{"formula": "diamond cubic Si", "sg": "Fd-3m", "case": "C on Si's site next to Zn on Si's site, net spin 2 μB at charge 0 and 1 μB at charge -1", "xc": "DFT-HSE06", "remark": "the spin is unsure; such values missed their lab check", "E(q = 0, Req of q = -1) − E(q = 0, Req of q = 0) [eV]": 0.14, "Huang–Rhys factor in charge state 0, starting from the geometry of charge state -1": 6.1, "accepting-mode phonon energy ħΩ for charge state 0, along the 0/-1 configuration coordinate [meV]": 23, "E(q = -1, Req of q = 0) − E(q = -1, Req of q = -1) [eV]": 0.16, "Huang–Rhys factor in charge state -1, starting from the geometry of charge state 0": 6.3, "accepting-mode phonon energy ħΩ for charge state -1, along the 0/-1 configuration coordinate [meV]": 26}
{"formula": "β-trisilicon tetranitride", "case": "Mg_Si–Va_N complex, 3-fold Si-coordinated N site, mean distance 1.73 Å, total magnetic moment 0 μB for q = +1 and 1 μB for q = 0", "xc": "DFT-r2SCAN", "remark": "a lower electronic state was found; one charge is never the lowest (negative U); such values missed their lab check", "E(q = +1, Req of q = 0) − E(q = +1, Req of q = +1) [eV]": 1.46, "Huang–Rhys factor in charge state +1, starting from the geometry of charge state 0": 46, "accepting-mode phonon energy ħΩ for charge state +1, along the +1/0 configuration coordinate [meV]": 28, "E(q = 0, Req of q = +1) − E(q = 0, Req of q = 0) [eV]": 2.13, "Huang–Rhys factor in charge state 0, starting from the geometry of charge state +1": 54, "accepting-mode phonon energy ħΩ for charge state 0, along the +1/0 configuration coordinate [meV]": 37}
{"formula": "corundum (aluminium oxide)", "case": "Fe_Al defect, net magnetization 5 μB (q = 0), 4 μB (q = -1)", "xc": "DFT-HSE06", "remark": "such values missed their lab check", "E(q = 0, Req of q = -1) − E(q = 0, Req of q = 0) [eV]": 1.13, "Huang–Rhys factor in charge state 0, starting from the geometry of charge state -1": 13, "accepting-mode phonon energy ħΩ for charge state 0, along the 0/-1 configuration coordinate [meV]": 76, "E(q = -1, Req of q = 0) − E(q = -1, Req of q = -1) [eV]": 1.13, "Huang–Rhys factor in charge state -1, starting from the geometry of charge state 0": 13, "accepting-mode phonon energy ħΩ for charge state -1, along the 0/-1 configuration coordinate [meV]": 74}
{"formula": "low quartz (silicon(IV) oxide)", "case": "vanadium on the Si site, net magnetization 1 μB (q = 0), 2 μB (q = -1)", "xc": "DFT-r2SCAN", "remark": "such values missed their lab check", "E(q = 0, Req of q = -1) − E(q = 0, Req of q = 0) [eV]": 1.19, "Huang–Rhys factor in charge state 0, starting from the geometry of charge state -1": 21, "accepting-mode phonon energy ħΩ for charge state 0, along the 0/-1 configuration coordinate [meV]": 46, "E(q = -1, Req of q = 0) − E(q = -1, Req of q = -1) [eV]": 1.22, "Huang–Rhys factor in charge state -1, starting from the geometry of charge state 0": 23, "accepting-mode phonon energy ħΩ for charge state -1, along the 0/-1 configuration coordinate [meV]": 43}
{"formula": "baddeleyite-type hafnium dioxide", "case": "Co_Hf defect, total magnetic moment 3 μB for q = +2 and 2 μB for q = +1, metastable configuration at q = +2", "xc": "DD-r²SCAN", "remark": "the same atoms are lower as another defect; the spin is unsure; from an extrapolated curve; such values missed their lab check", "E(q = +2, Req of q = +1) − E(q = +2, Req of q = +2) [eV]": 1.18, "Huang–Rhys factor in charge state +2, starting from the geometry of charge state +1": 38}
{"formula": "4H-carborundum", "case": "Pt_i defect, net magnetization 0 μB (q = 0), 1 μB (q = -1)", "xc": "DFT-r2SCAN", "remark": "such values missed their lab check", "E(q = 0, Req of q = -1) − E(q = 0, Req of q = 0) [eV]": 0.67, "Huang–Rhys factor in charge state 0, starting from the geometry of charge state -1": 22, "accepting-mode phonon energy ħΩ for charge state 0, along the 0/-1 configuration coordinate [meV]": 27, "accepting-mode phonon energy ħΩ for charge state -1, along the 0/-1 configuration coordinate [meV]": 29, "spectral width of the emission at T = 0 K (h⁺ capture, initial q = -1) [eV]": 0.36}
{"formula": "monoclinic hafnium zirconate", "sg": "Pc", "case": "Pt_Hf defect, total magnetic moment 1 μB for q = -1 and 0 μB for q = -2, metastable configuration at q = -1", "xc": "DFT-r2SCAN", "remark": "such values missed their lab check", "E(q = -1, Req of q = -2) − E(q = -1, Req of q = -1) [eV]": 0.92, "Huang–Rhys factor in charge state -1, starting from the geometry of charge state -2": 26, "accepting-mode phonon energy ħΩ for charge state -1, along the -1/-2 configuration coordinate [meV]": 28, "E(q = -2, Req of q = -1) − E(q = -2, Req of q = -2) [eV]": 1.14, "Huang–Rhys factor in charge state -2, starting from the geometry of charge state -1": 32, "accepting-mode phonon energy ħΩ for charge state -2, along the -1/-2 configuration coordinate [meV]": 30}
{"formula": "monoclinic zirconium oxide", "sg": "P21/c", "case": "Os_Zr defect, net magnetization 2 μB (q = +2), 3 μB (q = +1)", "xc": "DD-r²SCAN", "remark": "a lower electronic state was found; such values missed their lab check", "E(q = +2, Req of q = +1) − E(q = +2, Req of q = +2) [eV]": 1.22, "Huang–Rhys factor in charge state +2, starting from the geometry of charge state +1": 32, "accepting-mode phonon energy ħΩ for charge state +2, along the +2/+1 configuration coordinate [meV]": 34, "E(q = +1, Req of q = +2) − E(q = +1, Req of q = +1) [eV]": 1.82, "Huang–Rhys factor in charge state +1, starting from the geometry of charge state +2": 69, "accepting-mode phonon energy ħΩ for charge state +1, along the +2/+1 configuration coordinate [meV]": 24}
{"formula": "beta-Ga2O3", "sg": "C2/m", "case": "Tc on Ga's site, on the Ga site with 6 O neighbours at a mean 2.00 Å, net spin 2 μB at charge +2 and 3 μB at charge +1", "xc": "HISS", "remark": "such values missed their lab check", "E(q = +2, Req of q = +1) − E(q = +2, Req of q = +2) [eV]": 1.03, "Huang–Rhys factor in charge state +2, starting from the geometry of charge state +1": 21, "accepting-mode phonon energy ħΩ for charge state +2, along the +2/+1 configuration coordinate [meV]": 41, "E(q = +1, Req of q = +2) − E(q = +1, Req of q = +1) [eV]": 1.13, "Huang–Rhys factor in charge state +1, starting from the geometry of charge state +2": 23, "accepting-mode phonon energy ħΩ for charge state +1, along the +2/+1 configuration coordinate [meV]": 43}
{"formula": "wurtzite GaN", "sg": "P63mc", "case": "Rh on Ga's site, net spin 1 μB at charge +1 and 2 μB at charge 0", "xc": "DFT-HSE06", "remark": "such values missed their lab check", "E(q = +1, Req of q = 0) − E(q = +1, Req of q = +1) [eV]": 0.58, "Huang–Rhys factor in charge state +1, starting from the geometry of charge state 0": 12, "accepting-mode phonon energy ħΩ for charge state +1, along the +1/0 configuration coordinate [meV]": 43, "E(q = 0, Req of q = +1) − E(q = 0, Req of q = 0) [eV]": 0.63, "Huang–Rhys factor in charge state 0, starting from the geometry of charge state +1": 13, "accepting-mode phonon energy ħΩ for charge state 0, along the +1/0 configuration coordinate [meV]": 44}
{"formula": "monoclinic indium gallium zinc oxide", "sg": "P2/m", "case": "Al_Ga–Va_O complex, with an ordered cation distribution, O site with local environment 1 Ga + 3 In, mean neighbour distance 2.15 Å, net spin moment 1 μB when the charge is +1 and 0 μB when it is 0, in a metastable geometry when it is 0", "xc": "DFT-r2SCAN", "remark": "one charge is never the lowest (negative U); the pair isn't bound at some charges; one charge would lose its carrier to a band; such values missed their lab check", "E(q = +1, Req of q = 0) − E(q = +1, Req of q = +1) [eV]": 0.81, "Huang–Rhys factor in charge state +1, starting from the geometry of charge state 0": 37, "accepting-mode phonon energy ħΩ for charge state +1, along the +1/0 configuration coordinate [meV]": 17, "accepting-mode phonon energy ħΩ for charge state 0, along the +1/0 configuration coordinate [meV]": 18, "spectral width of the emission at T = 0 K (h⁺ capture, initial q = 0) [eV]": 0.42}
{"formula": "cubic carbon", "sg": "Fd-3m", "case": "Ga_C defect, net magnetization 1 μB (q = 0), 0 μB (q = -1)", "xc": "HISS", "remark": "such values missed their lab check", "E(q = 0, Req of q = -1) − E(q = 0, Req of q = 0) [eV]": 0.27, "Huang–Rhys factor in charge state 0, starting from the geometry of charge state -1": 3.3, "accepting-mode phonon energy ħΩ for charge state 0, along the 0/-1 configuration coordinate [meV]": 81, "E(q = -1, Req of q = 0) − E(q = -1, Req of q = -1) [eV]": 0.31, "Huang–Rhys factor in charge state -1, starting from the geometry of charge state 0": 3.3, "accepting-mode phonon energy ħΩ for charge state -1, along the 0/-1 configuration coordinate [meV]": 93}
{"formula": "hexagonal La2O3", "sg": "P-3m1", "case": "Mn on La's site, net spin 1 μB at charge +3 and 2 μB at charge +2", "xc": "DFT-HSE06", "remark": "the spin is unsure; may be a broken-symmetry spin state; from an extrapolated curve; such values missed their lab check", "E(q = +3, Req of q = +2) − E(q = +3, Req of q = +3) [eV]": 0.99, "Huang–Rhys factor in charge state +3, starting from the geometry of charge state +2": 36}
{"formula": "germanium", "case": "Va_Ge–F_i complex, net magnetization 0 μB (q = +1), 1 μB (q = 0)", "xc": "DD-r²SCAN", "remark": "such values missed their lab check", "E(q = +1, Req of q = 0) − E(q = +1, Req of q = +1) [eV]": 0.11, "Huang–Rhys factor in charge state +1, starting from the geometry of charge state 0": 11, "accepting-mode phonon energy ħΩ for charge state +1, along the +1/0 configuration coordinate [meV]": 10, "E(q = 0, Req of q = +1) − E(q = 0, Req of q = 0) [eV]": 0.13, "Huang–Rhys factor in charge state 0, starting from the geometry of charge state +1": 13, "accepting-mode phonon energy ħΩ for charge state 0, along the +1/0 configuration coordinate [meV]": 10}